RPBE on r2SCAN geometries gives an extra Re atom in amorphous W36Si14N50 (relaxed from the largest voids, mean over sites) (remark: the same calculation in r2SCAN missed its lab check; a learned potential made the glass; the glass settled further at some sites; single hops understate the barrier to diffusion) a min E<sub>m</sub> (single hop) of 1.36 eV and a solution energy at the transition state of the lowest-barrier hop (bulk Re reference) of 2.84 eV. PBEsol on r2SCAN geometries gives interstitial Ga in amorphous Cu<sub>50</sub>Zr<sub>50</sub> (initially placed in the largest voids and relaxed, averaged over sites) (remark: the same calculation in r2SCAN missed its lab check; a learned potential made the glass; other atoms move most in some hops; single hops understate the barrier to diffusion) a min E<sub>m</sub> (single hop) of 0.76 eV.